## Ba2MgOsO6 (Fm-3m)
r2SCAN results
relative mass taken up as CO2 in the first step: 21.3 %

## Sr3OsO6 (P21/c)
r2SCAN results
relative mass taken up as CO2 in the first step: 4.0 %

## Ba2BiNbO6 (R-3)
r2SCAN results
relative mass taken up as CO2 in the first step: 3.3 %